DFT results

Q: What does PBEsol give for NbPt in Pm-3m, no. 221?
A: The formation energy is -0.3 eV per atom.

Task: estimate the vdW-DF result for SrSnSb2O8 in C2/m, no. 12 (remark: doubtful: it includes the strain energy of another functional's geometry).
Answer: formation energy -1.5 eV per atom

Q: What does HSE06 give for Mn6C2O in P-421m (remark: doubtful: it includes the strain energy of another functional's geometry)?
A: The formation energy is 0.0 eV per atom.

As measured, HfN (Fm-3m) has a formation enthalpy of -371 kJ/mol.
Q: What does MACE-MPA-0 (machine-learned potential) give for HfN in P6_3/mmc, no. 194 (started as P63/mmc)?
A: The formation energy is -1.8 eV per atom.

Q: What does PBEsol give for UPt2In in Fm-3m, no. 225 (remark: not the ground state)?
A: The formation energy is -0.5 eV per atom.

Task: estimate the WC result for BiMoN3 in Ama2, no. 40.
Answer: formation energy -0.2 eV per atom

Q: What does PET-OMat-S (machine-learned potential) give for Ni3AuInBi in P-6m2, no. 187?
A: The formation energy is 0.3 eV per atom.

Q: What does OFR2 give for HfTiIr4Zn2 in I-4m2, no. 119 (remark: doubtful: it includes the strain energy of another functional's geometry)?
A: The formation energy is -0.7 eV per atom.

Q: What does MACE-MPA-0 (machine-learned potential) give for Co3Ni2Si5 in C2/m, no. 12?
A: The formation energy is -0.4 eV per atom.

Q: What does BEEF-vdW give for LaCdIn5 in P4/mmm, no. 123?
A: The formation energy is -0.2 eV per atom.

Q: What does r2SCAN+rVV10 give for Sc2SeO5 in Aem2, no. 39 (remark: doubtful: it includes the strain energy of another functional's geometry)?
A: The formation energy is -2.7 eV per atom.

Task: estimate the r2SCAN result for CuCPS in R3m (R3m order with 55% unlike pairs).
Answer: formation energy 0.4 eV per atom